Simulation summary

| formula | method | remark | harmonic (Allen-Feldman) thermal conductivity at 600 K [W m-1 K-1] |
|---|---|---|---|
| amorphous Ge9In5Sb23Se63 | r2SCAN+rVV10 | a learned potential made the glass; this method failed its lab check; its conductivities tend to be low | 0.160 |